First-principles data

* Ge2PtZr (space group Pmn21, orthorhombic): PET-MAD-S 1.6 (machine-learned potential) formation energy from the elements -0.6 eV per atom